Calculated properties

According to r2SCAN+U, Lu2Co(SO4)2(TeO3)2 (space group P-1) has a nearest neighbours (S–O) of 1.47 Å, a nearest neighbours (Te–O) of 1.88 Å, a nearest neighbours (Co–O) of 2.05 Å and a nearest neighbours (Lu–O) of 2.20 Å.
At the DFT (r2SCAN) level, the 193Ir Mössbauer spectrum of tetragonal La₂Ir₃PtAl₄ (space group P-4m2) shows a mean isomer shift against Ir metal of 1.23 mm/s.
At the r2SCAN+rVV10 level, monoclinic C₇H₂₀Cl₃CoN₄O₅ (space group Pc) shows an electrons per atom (filled shells, C 2p) of 2.8, a band centre from the valence band top (filled shells, C 2p) of -5.20 eV, an electrons per atom (filled shells, O 2p) of 4.7, a band centre from the valence band top (filled shells, O 2p) of -3.62 eV, an electrons per atom (filled shells, Cl 3p) of 4.2 and a band centre from the valence band top (filled shells, Cl 3p) of -2.26 eV.
According to DFT (r2SCAN), hexagonal Sc₃Ru₃Ge₂P (space group P-62m) has a calculated band gap of 0.0 eV.